Calculated properties

Calculations on the potassium silver iron fluoride KAg₄Fe₃F₁₄ (No. 166) with r2SCAN meta-GGA yield a mean atomic volume of 14.4 Å^3/atom.